Within PET-OMAD-S+D3(BJ) (machine-learned potential), Y<sub>2</sub>Sc<sub>2</sub>AlN<sub>5</sub> (space group No. 160) is found to have an elastic constant C44 of 138.9 GPa, a Poisson's ratio (Hill average) of 0.218, a longitudinal speed of sound in a polycrystal of 8.466 km/s, a transverse speed of sound in a polycrystal of 5.082 km/s and an elastic Debye temperature of 741.0 K. Within GGA-PBEsol, TaNiCo<sub>4</sub> (space group No. 216) is found to have an elastic constant C44 of 102.0 GPa, a highest zone-centre vibration of the computed cell of 425.6 cm⁻¹, a largest spin moment on one atom of 0.966 μB, a Poisson's ratio (Hill average) of 0.315, a longitudinal speed of sound in a polycrystal of 5.690 km/s and a transverse speed of sound in a polycrystal of 2.958 km/s. NaLaTe2 (space group R-3m) was studied in PET-MAD-S 1.6 (machine-learned potential), where its elastic constant C44 equals 15.44 GPa, its Poisson's ratio (Hill average) equals 0.247, its longitudinal speed of sound in a polycrystal equals 3.167 km/s, its transverse speed of sound in a polycrystal equals 1.835 km/s and its elastic Debye temperature equals 186.2 K. BeCd<sub>3</sub>S<sub>2</sub>Se<sub>2</sub> (space group No. 160) was studied in PET-OMAD-S (machine-learned potential), where its elastic constant C44 equals 16.45 GPa, its Poisson's ratio (Hill average) equals 0.358, its longitudinal speed of sound in a polycrystal equals 4.107 km/s, its transverse speed of sound in a polycrystal equals 1.933 km/s and its elastic Debye temperature equals 226.1 K.